Simulation summary

Crystal	Space group	Case	Functional	Result
Rh3PtCu3	R3m, no. 160	on the lattice of Co3PtCu3	PBEsol+DMFT	largest lasting moment of a d shell in the paramagnet 0.176 μB; largest instantaneous moment of a d shell 1.256 μB; mass enhancement of the quasiparticles 1.168
Ta4N5	I4/m, no. 87	-2% biaxial strain in the (100) plane	MS1	density of states within about 0.2 eV of the Fermi level 0.170 states/eV per atom